Simulation summary

trigonal Co2PtTe6 (P-31m) was studied in r²SCAN+rVV10, where its density of states at the Fermi energy including spin-orbit interaction equals 0.37 per eV per atom. Within r²SCAN, monoclinic Y2SnSi (P2_1/m) is found to have a density of states at the Fermi energy including spin-orbit interaction of 0.47 per eV per atom. La2YScTe4 (P2/m) was studied in r²SCAN+rVV10, where its density of states at the Fermi energy including spin-orbit interaction equals 0.64 per eV per atom. Within r²SCAN, hexagonal Hf2Fe3Si (P6_3/mmc) is found to have a density of states at the Fermi energy including spin-orbit interaction of 0.36 per eV per atom and an atomization energy per atom with SOC of 5.57 eV per atom. Within r²SCAN, hexagonal Y3Rh9Sn3B2 (P-62m) is found to have a density of states at the Fermi energy including spin-orbit interaction of 0.31 per eV per atom. Within r²SCAN+rVV10, monoclinic Sr2IrP (P2_1/m) is found to have a density of states at the Fermi energy including spin-orbit interaction of 0.27 per eV per atom. Within r²SCAN, AgAu5Zn6 (Cmmm) is found to have a density of states at the Fermi energy including spin-orbit interaction of 0.23 per eV per atom. Within r²SCAN, hexagonal HfRuSn (P-62m) is found to have a density of states at the Fermi energy including spin-orbit interaction of 0.30 per eV per atom. orthorhombic AuSb (Cmcm) was studied in r²SCAN+rVV10, where its density of states at the Fermi energy including spin-orbit interaction equals 0.40 per eV per atom. GdScSb (P4/nmm) was studied in r²SCAN+rVV10, where its density of states at the Fermi energy including spin-orbit interaction equals 0.52 per eV per atom. Within r²SCAN, antiperovskite Fe3SnC (Pm-3m) is found to have a density of states at the Fermi energy including spin-orbit interaction of 0.42 per eV per atom. SrPtCu2 (R3m) was studied in r²SCAN, where its density of states at the Fermi energy including spin-orbit interaction equals 0.38 per eV per atom. orthorhombic Zr3Ir2Cu (Cmmm) was studied in r²SCAN, where its density of states at the Fermi energy including spin-orbit interaction equals 0.62 per eV per atom and its atomization energy per atom with SOC equals 6.22 eV per atom. Within r²SCAN, tetragonal NpIr2P2 (P4/nmm) is found to have a density of states at the Fermi energy including spin-orbit interaction of 0.38 per eV per atom. Within r²SCAN, tetragonal Sr2NiCu3Sb4 (P-4m2) is found to have a density of states at the Fermi energy including spin-orbit interaction of 0.41 per eV per atom. Ta3Rh7 (C2/m) was studied in r²SCAN, where its density of states at the Fermi energy including spin-orbit interaction equals 0.66 per eV per atom and its atomization energy per atom with SOC equals 6.56 eV per atom. orthorhombic Y3Mg2Pt3In (Amm2) was studied in r²SCAN, where its density of states at the Fermi energy including spin-orbit interaction equals 0.66 per eV per atom. Within r²SCAN, monoclinic La3Pt8Ga3 (C2/m) is found to have a density of states at the Fermi energy including spin-orbit interaction of 0.33 per eV per atom. Within r²SCAN, La2Pt6SiB (I4mm) is found to have a density of states at the Fermi energy including spin-orbit interaction of 0.40 per eV per atom and an atomization energy per atom with SOC of 5.96 eV per atom. Within r²SCAN+rVV10, Fr2NaYbI6 (Fm-3m) is found to have a density of states at the Fermi energy including spin-orbit interaction of 0.61 per eV per atom. Within r²SCAN+rVV10, monoclinic Y6SnGe2Te3 (C2/m) is found to have a density of states at the Fermi energy including spin-orbit interaction of 0.13 per eV per atom. Within r²SCAN, CuAu4Al3 (I4/mmm) is found to have a density of states at the Fermi energy including spin-orbit interaction of 0.21 per eV per atom. monoclinic PdAg5Au2 (Cm) was studied in r²SCAN, where its density of states at the Fermi energy including spin-orbit interaction equals 0.25 per eV per atom. Rb2TaPd3S6 (Fmmm) was studied in r²SCAN, where its density of states at the Fermi energy including spin-orbit interaction equals 0.44 per eV per atom. hexagonal NdAuGe (P6_3mc) was studied in r²SCAN, where its density of states at the Fermi energy including spin-orbit interaction equals 0.26 per eV per atom. Within r²SCAN, monoclinic YAu6Ga (C2/m) is found to have a density of states at the Fermi energy including spin-orbit interaction of 0.29 per eV per atom. rhombohedral BaYMg2Au4 (R-3m) was studied in r²SCAN, where its density of states at the Fermi energy including spin-orbit interaction equals 0.43 per eV per atom. monoclinic Sn2AsSe4 (Cc) was studied in r²SCAN+rVV10, where its density of states at the Fermi energy including spin-orbit interaction equals 0.12 per eV per atom. Within r²SCAN, tetragonal MgWRh2 (P4/mmm) is found to have a density of states at the Fermi energy including spin-orbit interaction of 0.55 per eV per atom and an atomization energy per atom with SOC of 5.28 eV per atom. CuIn6Sb2 (P-62m) was studied in r²SCAN+rVV10, where its density of states at the Fermi energy including spin-orbit interaction equals 0.42 per eV per atom. cubic Cs2RbHgF6 (Fm-3m) was studied in r²SCAN, where its density of states at the Fermi energy including spin-orbit interaction equals 0.65 per eV per atom. tetragonal Ba2Zn4Ga3Sn (P-4m2) was studied in r²SCAN, where its density of states at the Fermi energy including spin-orbit interaction equals 0.41 per eV per atom.